Calculated properties

[r²SCAN] Al9MgSc2 (P4/mmm): energy of formation = -0.30 eV per atom
[r²SCAN] RhNi4Fe (P6/mmm): energy of formation = -0.02 eV per atom
[r²SCAN] SrCaPd4Ge2 (P-6m2): energy of formation = -0.70 eV per atom
[r²SCAN] Au3RhZr2 (P4mm): energy of formation = -0.71 eV per atom
[r²SCAN] ZnCo6Fe (P-6m2): energy of formation = 0.07 eV per atom
[r²SCAN] AlMo14W (P4/mmm): energy of formation = -0.02 eV per atom
[r²SCAN+rVV10] SnAuGdTe3 (Cmcm): energy of formation = -0.74 eV per atom
[r²SCAN] ZnCdPt2 (P4/mmm): energy of formation = -0.53 eV per atom
[r²SCAN] CrON (C2/m): energy of formation = -1.14 eV per atom
[r²SCAN] Al6Fe6Ca (Immm): energy of formation = -0.24 eV per atom
[r²SCAN] GaZnCu2Y (Imm2): energy of formation = -0.34 eV per atom
[r²SCAN+rVV10] RbCu2I2Br (P21/m): energy of formation = -0.77 eV per atom